Mg₂LaYNi₄Ga₄ in C2/m, #12 by PET-OMat-S (machine-learned potential) -> shear modulus (Hill average) 35.22 GPa, Young's modulus (Hill average) 92.79 GPa, highest zone-centre vibration of the computed cell 288.6 cm⁻¹, energy of mixing from MgLaNi2Ga2 and MgYNi2Ga2 in the P-3m1 structure 6.025 meV/atom, Poisson's ratio (Hill average) 0.317, longitudinal speed of sound in a polycrystal 4.594 km/s